DFT results

C [Fd-3m], Te on C's site, charge -1, 1 unpaired electron, Te relaxed off the site by DFT-r2SCAN → closest Te···C contact distance among C atoms adjacent to Te or to its site before relaxation 2.00 Å, longitudinal spring constant between tellurium and its nearest carbon atom among the neighbors of its relaxed and initial positions 19.2 eV/Å², interatomic distance from Te to its 2nd nearest C among the neighbours of Te and of its original site 2.01 Å, Te–C stretching force constant for the 2nd nearest C atom among the neighbors of Te and of its initial site 16.7 eV/Å², interatomic distance between Te and the 3rd through 4th nearest of the carbon atoms neighboring it or its unrelaxed position 2.03 Å, Te–C stretching force constant for the 3rd to 4th nearest C among the neighbors of Te and of its initial site 16.4 eV/Å²